Mn2Pt5Ga (Pbam) by r²SCAN, with independent particles => film's extinction coefficient k at 365 nm 2.82, film's refractive index n at 365 nm 2.37